Computed values

1. Al3In2YSc3N9 in #157: SCAN (remark: doubtful: it includes the strain energy of another functional's geometry) alloy formation enthalpy from the P3m1 parent compounds ScInAlN3 and ScYAlN3 -14.85 meV per atom